According to hybrid DFT (HSE06), CuAlSiO4 [I-4] has a calculated band gap of 2.95 eV. At the DFT (r2SCAN) level, Bi2 Fe1 Nb6 [P6̄2m] (under biaxial strain of -4.5% in the (112̄0) plane) shows an electronic DOS in a window of about ±0.2 eV centered on the Fermi energy of 0.742 states/eV per atom, an E(ε) − E(0) of 47.75 meV per atom and a mean biaxial stress (tension positive) of -9.197 GPa. According to MACE-MPA-0+D3(BJ) (machine-learned potential), Hf1 S6 V1 Zr1 [P3m1] has a cell volume per atom of 20.1 Å^3/atom. At the M06 level, bismuthinite (Bi2S3) [Pnma] (-3% uniaxial strain along [001], other dimensions held) shows a calculated band gap of 2.72 eV. As measured, unstrained Bi2S3 (Pnma) has a band gap of 1.3 eV (298 K).